{"formula": "Co2Fe6VO8(PO4)3", "sg": "P1", "xc": "r2SCAN+U", "density ρ [g cm⁻³]": 4.20, "ΔE vs. competing phases [meV/atom]": 15}
{"formula": "K3BN2", "sg": "P21/c", "case": "ISPIN = 1", "xc": "r²SCAN", "density ρ [g cm⁻³]": 2.23, "cohesive energy Ec [eV atom⁻¹]": 3.62}
{"formula": "CaFeIn", "sg": "Cmmm", "xc": "r²SCAN", "density ρ [g cm⁻³]": 4.98, "ΔE vs. competing phases [meV/atom]": 108, "cohesive energy Ec [eV atom⁻¹]": 3.33, "density of states at the Fermi energy [per eV per atom]": 0.47}
{"formula": "SrMnTiN3", "sg": "C2/m", "xc": "r²SCAN", "density ρ [g cm⁻³]": 5.12, "cohesive energy Ec [eV atom⁻¹]": 5.27}
{"formula": "BiMg2Se3F", "sg": "P-6m2", "xc": "r2SCAN+rVV10", "density ρ [g cm⁻³]": 5.96, "ΔE vs. competing phases [meV/atom]": 256, "cohesive energy Ec [eV atom⁻¹]": 3.53}
{"formula": "GeTeS4", "sg": "P1", "xc": "r2SCAN+rVV10", "density ρ [g cm⁻³]": 3.33, "ΔE vs. competing phases [meV/atom]": 27, "cohesive energy Ec [eV atom⁻¹]": 3.32}
{"formula": "SrWBS5", "sg": "P1", "xc": "r²SCAN", "density ρ [g cm⁻³]": 4.15, "ΔE vs. competing phases [meV/atom]": 81, "cohesive energy Ec [eV atom⁻¹]": 4.90}
{"formula": "Bi2SnO6", "sg": "Pna21", "xc": "r²SCAN", "density ρ [g cm⁻³]": 8.44, "ΔE vs. competing phases [meV/atom]": 38, "cohesive energy Ec [eV atom⁻¹]": 4.09}
{"formula": "scandium phosphide", "sg": "P63/mmc", "lab value": "ScP (Fm-3m): density 3.28 g/cm³ (X-ray), cohesive energy 1062 kJ/mol (heats of formation)", "xc": "r2SCAN+rVV10", "density ρ [g cm⁻³]": 2.76, "ΔE vs. competing phases [meV/atom]": 255, "cohesive energy Ec [eV atom⁻¹]": 5.33, "density of states at the Fermi energy [per eV per atom]": 0.05}
{"formula": "BiMg3O5", "sg": "P63/mmc", "xc": "r2SCAN+rVV10", "density ρ [g cm⁻³]": 5.39, "ΔE vs. competing phases [meV/atom]": 206, "cohesive energy Ec [eV atom⁻¹]": 4.67, "density of states at the Fermi energy [per eV per atom]": 0.40}
{"formula": "VCrC", "sg": "P4/nmm", "xc": "r²SCAN", "density ρ [g cm⁻³]": 6.16, "ΔE vs. competing phases [meV/atom]": 67, "cohesive energy Ec [eV atom⁻¹]": 5.60, "density of states at the Fermi energy [per eV per atom]": 0.39}
{"formula": "VPdAs", "sg": "P-62m", "xc": "r²SCAN", "density ρ [g cm⁻³]": 8.26, "ΔE vs. competing phases [meV/atom]": 62, "cohesive energy Ec [eV atom⁻¹]": 4.33, "density of states at the Fermi energy [per eV per atom]": 0.60}
{"formula": "ScSb3S6", "sg": "P21/m", "xc": "r²SCAN", "density ρ [g cm⁻³]": 3.93, "ΔE vs. competing phases [meV/atom]": 29, "cohesive energy Ec [eV atom⁻¹]": 3.69}
{"formula": "CuVF4", "sg": "Immm", "xc": "r2SCAN+U", "density ρ [g cm⁻³]": 4.45, "ΔE vs. competing phases [meV/atom]": 267, "density of states at the Fermi energy [per eV per atom]": 0.52}
{"formula": "MnPdGe2", "sg": "P2/m", "xc": "r²SCAN", "density ρ [g cm⁻³]": 7.81, "ΔE vs. competing phases [meV/atom]": 115, "cohesive energy Ec [eV atom⁻¹]": 3.96, "density of states at the Fermi energy [per eV per atom]": 0.36}
{"formula": "TiNi6Ge", "sg": "P4/mmm", "xc": "r²SCAN", "density ρ [g cm⁻³]": 8.76, "cohesive energy Ec [eV atom⁻¹]": 4.91, "density of states at the Fermi energy [per eV per atom]": 0.328}